Computed values

* free-standing Hf0.5Zr0.5O2 slab (parent phase: polar orthorhombic Pca21, orientation: (011), cation layers: 12), P ∥ c, alternating Hf/Zr planes, unpassivated: LDA on r2SCAN+rVV10 geometries (remark: not checked against measurements; includes the effect of the field from its faces' net charge; it may have no barrier to the lower form; only metastable) slab energy in excess of the bulk crystal divided by the total area of both surfaces 2.143 J m⁻², E_rel (reference: bulk monoclinic P21/c) 461.0 meV per cation
* trigonal LiNbO3, vanadium substitutional on Nb, atoms exchanged with reservoirs of the pure elements: rev-vdW-DF2 with HSE06 band edges (remark: not checked against measurements) formation energy for E_F in the middle of the band gap 1.57 eV, favored charge state for the Fermi level at the gap center 0.00 e
* Al-site-doped AlN (P63mc, [C]/([C]+[Al]) = 6.25%, N_C = 3.0×10²¹ cm⁻³), neutral dopant array, unrelaxed cell (undoped r2SCAN lattice), site symmetry m, SOC off: HSE06 on r2SCAN geometries (remark: not checked against measurements) C contribution to the conduction band minimum 5.2 %, CBM exchange splitting ΔE_ex (minority − majority) 0.084 eV
* SnSSe stacked AbC AcB on a PtSe2 layer, its Se side down and S side up (Se-Sn-S), stacking sequence read from the bottom up, capital letters denote anions, lattice-matched by strain: optB86b-vdW (remark: not checked against measurements; sensitive to the choice of valence shells) spacing of the atomic planes bounding the van der Waals gap 2.945 Å
* gaseous SiH3(NEt2), name: (diethylamino)silane: binary-encounter-Bethe (BEB) theory on G0W0 levels//ωB97X-D3(BJ) (remark: not checked against measurements) σ_ion (total, electron impact, 10 eV) 0.215 Å², σ_ion (total, electron impact, 12 eV) 0.540 Å², σ_ion (total, electron impact, 15 eV) 2.40 Å², σ_ion (total, electron impact, 20 eV) 6.71 Å², σ_ion (total, electron impact, 30 eV) 12.9 Å², σ_ion (total, electron impact, 50 eV) 17.7 Å²
* gas-phase reaction MoH2Cp2 + Si(OOH)(OSiH3)3 → MoH(OOSi(OSiH3)3)Cp2 + H2, second reactant: a molecular model of a hydroperoxide; surface modeled: silica: PW6B95-D3(BJ)//ωB97X-D3(BJ) (remark: not checked against measurements) H(products) − H(reactants) at 298 K -48.3 kJ/mol
* organosilicate glass (SiCOH) with one methyl group to each Si (modelled as Si22C22O33H66), reaction Si-O + CH3OH → Si-OCH3 + H-O of one molecule with one Si-O bond, mean over 3 typical bonds: rev-vdW-DF2 on r2SCAN+rVV10 geometries (remark: barely checked against measurements; the glass is a bond-switching model; probably about 0.2 eV too low, to judge by coupled cluster on molecules) E_TS (vs. free gas + empty glass) 1.45 eV, activation energy E_a from the lowest-energy pre-reaction state at the bond 1.83 eV
* silicon-rich hydrogenated amorphous silicon nitride (SiN:H) with 13% H (modelled as Si52N56H16), one He atom, at one cell's lowest site, centred 2.15 Å from the nearest atom of the undisturbed glass, closest contact He to H 2.19 Å: PBE0-D3(BJ) on r2SCAN+rVV10 geometries (remark: not checked against measurements; the glass is a bond-switching model) incorporation energy relative to the isolated gas species (negative if bound) -0.01 eV
* gallium substituting for silicon near the interface of amorphous SiO2 on amorphous InGaZnO4, model 2, within a-SiO2, 1.6 Å beyond interface 1, first shell of 4 O: TASK (remark: one site in one model; shallow levels aren't counted) thermodynamically stable charge state for all Fermi levels in the gap of amorphous InGaZnO4 -1 e
* a-Ru45Si30O25, static configuration from a melt quench: PBEsol + Kubo-Greenwood (remark: the same calculation in r2SCAN missed its lab check on glasses; the true value may be far higher, owing to localization; its elements have begun to separate, so it may depend on the cell's size; a learned potential made the glass) ρ_0 324 micro-ohm cm
* amorphous InZnO_x (In/Zn = 1/2), Zn atom (bonded to 5 O; 3.86 Å from the defect) at interstitial H (charge -1; as a hydroxyl; nearest metals Zn at 2.2 Å, In at 2.5 Å, Zn at 2.5 Å, Zn at 2.6 Å and Zn at 2.7 Å): LAK on r2SCAN geometries (remark: such values missed their lab check; a learned potential made the glass; it may ionize in a larger cell; metals trap two of the electrons, and in HSE06 such forms are almost never as stable as charge +1; includes a lasting rearrangement of the glass) C_Q (e²qQ/h) of ⁶⁷Zn 8.0 MHz
* a free-standing (101) film of 6 cation layers cut from polar orthorhombic (Pmn21) HfO2, indexed on a 3.4 × 5.1 × 3.8 Å cell, with 1 H2O taken up on each face per 26 Å² cell, faces named by its polarization as cut: LDA on r2SCAN+rVV10 geometries (remark: not checked against measurements) E_rel of the parent crystal (reference: bulk monoclinic P21/c) 101.0 meV per cation
* zinc-blende GaP [F-43m], P on Ga's site, charge -1, spin 1/2, about C3v symmetry, nucleus: P with 3 P at 2.29 to 2.30 Å, part of the defect and with the most spin: HSE06 Voronoi atomic spin population ρ 0.285 electrons, PAW-sphere s spin population of the atom 0.092 electrons, net p-electron spin within the atom's projector augmented-wave sphere 0.120 electrons, d-projected spin magnetization within the atom's PAW sphere 0.004 electrons
* amorphous Si2N2O with 1.7 NH2, 3.4 OH and 3.4 NH per nm², after adsorbing 5.1 HCl per nm², reaction HCl(g) → HCl(surface, split or whole), 1.18 nm² cell: rev-vdW-DF2//r2SCAN+rVV10 (remark: not checked against measurements; a rebuilt layer, which a real surface needn't reach; its edge-sharing tetrahedra may be unusually reactive; one patch of a glass that a learned potential made; the starting surface has a lower form) average ΔE of reaction over the coverage range from zero to the present coverage -1.16 eV, ΔE_r averaged over the coverage interval starting at 3.4 nm⁻² and ending at this coverage -0.85 eV
* the second transition state in the aqueous oxidation of the In-As bond of In(OH)2(H2O)-AsH2 (a cluster model of InAs) by H2O2, 3 further explicit waters, etchant at 1 mol/L, multistep oxidation; at this point: In-As breaks: ωB97M-V/SMD//B3LYP-D4 In-As WBO (bond to leaving group) 0.23, IAO net charge q(In) of the central atom 1.51 e, IAO atomic charge on the departing As atom 0.64 e
* bare Rh(111), surface Rh atom (bonded to 9 Rh, and to Ga of the adsorbate; level with the adsorbate-free surface's top heavy atom) beside intact adsorbed GaCl3, coverage 1.01 per nm²: r2SCAN ΔSCF on r2SCAN+rVV10 geometries (remark: its lab check passed, but had no case like this; at best metastable, as a reacted form is lower) binding energy of the Rh 3d5/2 photoemission line (zero at the Fermi level, calibrated using one measured line) 306.99 eV, XPS chemical shift of Rh 3d5/2 from the substrate component -0.23 eV, Rh 3d5/2 CLS in the initial-state approximation, relative to the substrate peak -0.44 eV, relaxation contribution to the Rh 3d5/2 chemical shift with respect to the substrate peak 0.21 eV